Simulation summary

When the 193Ir Mössbauer spectrum of Ir2Zn6Ga (#12) is calculated with r2SCAN meta-GGA, the quadrupole splitting ΔE_Q of Ir is -1.81 mm/s, the main component V_zz of the EFG tensor at Ir is -10.9 ×10²¹ V/m² and the (V_xx − V_yy)/V_zz at the Ir site is 0.69. When the 197Au Mössbauer spectrum of YPd9Au2 (P4/mmm) is calculated with r2SCAN meta-GGA, the quadrupole splitting ΔE_Q of Au is -0.01 mm/s. When the 197Au Mössbauer spectrum of Pt3Cu12Au (P4/mmm) is calculated with r2SCAN meta-GGA, the quadrupole splitting ΔE_Q of Au is -0.04 mm/s. We ran r2SCAN meta-GGA on the 197Au Mössbauer spectrum of Y3AuAl3Ge2 (#189) and found that its quadrupole splitting ΔE_Q of Au is -0.81 mm/s, its main component V_zz of the EFG tensor at Au is -7.65 ×10²¹ V/m² and its (V_xx − V_yy)/V_zz at the Au site is 0.00. When the 197Au Mössbauer spectrum of Ag6AuSn (#187) is calculated with r2SCAN meta-GGA, the quadrupole splitting ΔE_Q of Au is -0.21 mm/s. We ran r2SCAN meta-GGA on the 193Ir Mössbauer spectrum of Ni2IrZnB (#123) and found that its quadrupole splitting ΔE_Q of Ir is -4.23 mm/s, its main component V_zz of the EFG tensor at Ir is -27.4 ×10²¹ V/m² and its (V_xx − V_yy)/V_zz at the Ir site is 0.00. When the 193Ir Mössbauer spectrum of Tl3IrF6 (Immm) is calculated with r2SCAN meta-GGA, the quadrupole splitting ΔE_Q of Ir is 0.79 mm/s, the main component V_zz of the EFG tensor at Ir is 4.93 ×10²¹ V/m² and the (V_xx − V_yy)/V_zz at the Ir site is 0.49. We ran r2SCAN meta-GGA on the 197Au Mössbauer spectrum of Sr2Ag3AuIn4 (#115) and found that its quadrupole splitting ΔE_Q of Au is 0.29 mm/s, its main component V_zz of the EFG tensor at Au is 2.78 ×10²¹ V/m² and its (V_xx − V_yy)/V_zz at the Au site is 0.00. When the 193Ir Mössbauer spectrum of Ti6IrAs2 (#189) is calculated with r2SCAN meta-GGA, the quadrupole splitting ΔE_Q of Ir is 6.87 mm/s, the main component V_zz of the EFG tensor at Ir is 44.6 ×10²¹ V/m² and the (V_xx − V_yy)/V_zz at the Ir site is 0.01. When the 197Au Mössbauer spectrum of Sc3CuAu2Zn3 (#189) is calculated with r2SCAN meta-GGA, the quadrupole splitting ΔE_Q of Au is 2.12 mm/s, the main component V_zz of the EFG tensor at Au is 20.0 ×10²¹ V/m² and the (V_xx − V_yy)/V_zz at the Au site is 0.00. When the 193Ir Mössbauer spectrum of MgCoIr (#74) is calculated with r2SCAN meta-GGA, the quadrupole splitting ΔE_Q of Ir is -4.13 mm/s, the main component V_zz of the EFG tensor at Ir is -26.4 ×10²¹ V/m² and the (V_xx − V_yy)/V_zz at the Ir site is 0.30. We ran r²SCAN+rVV10 on the 197Au Mössbauer spectrum of AuH3SBr3 (#7) and found that its quadrupole splitting ΔE_Q of Au is -1.75 mm/s, its main component V_zz of the EFG tensor at Au is -16.5 ×10²¹ V/m² and its (V_xx − V_yy)/V_zz at the Au site is 0.02.